compound & symmetry & case & functional & remark & result \\
\hline
Sr2Ca2Sb2O & Imm2 & - & r²SCAN & - & G$_{Hill}$ 29.83 GPa; E$_{VRH}$ 72.89 GPa \\
ordered Sc$_{0.8}$In$_{0.2}$N & R$\bar{3}$m & - & PBEsol0 & - & calculated smallest direct gap 3.207 eV \\
BN & - & sheet, +2.4% biaxial strain in its plane & r²SCAN & - & calculated smallest direct gap 5.227 eV \\
Hf$_6$CN$_3$ & Pm & under biaxial strain of -1.5% in the (100) plane & LAK & - & DOS within ~0.2 eV of E$_F$ 0.315 states/eV per atom \\
TiMoN$_2$ & Pmm2 & - & BLYP & - & V/N 10 Å³/atom \\
SnSi$_5$ & Imm2 & under biaxial strain of -3% in the (001) plane & vdW-DF-cx & - & minimum optical phonon frequency ω$_{min}$ at the Γ point (imaginary modes negative) 72.35 1/cm \\
RuNiAl2 & P4/mmm & - & PBEsol & without LO-TO splitting & highest optical phonon frequency at Γ 386 1/cm \\
ordered Ge$_{0.3}$Si$_{0.7}$ & R3m & in the Sn$_3$Si$_7$ lattice & r²SCAN & - & calculated smallest direct gap 0.844 eV \\
Pd$_3$Zn$_3$SnGe & Pm & under biaxial strain of +3.6% in the (001) plane & PBEsol & - & a-axis length 4.892 Å; cell parameter along the b axis 4.630 Å; c lattice constant 5.538 Å; density 9.360 g/cm^3; mean distance to the closest neighbouring atom 2.671 Å; smallest first-neighbour distance of germanium 2.700 Å \\
antiperovskite Sc$_3$BIn & - & - & MACE-MPA-0 (machine-learned potential) & - & polycrystalline longitudinal elastic wave velocity v$_l$ 5.639 km/s; polycrystalline transverse sound velocity 3.442 km/s; θ$_D$ from the mean sound velocity 416.0 K \\
RuSi$_2$ & Fm$\bar{3}$m & in the NiSi$_2$ lattice & PBE+SOC & - & DOS within ~0.2 eV of E$_F$ 0.609 states/eV per atom; mean Fermi velocity ⟨v$_F$⟩ 6.331 10⁵ m/s \\
ZrMo3N4 & P-3m1 & at 9 GPa & r²SCAN & - & relative volume variation -2.598 % \\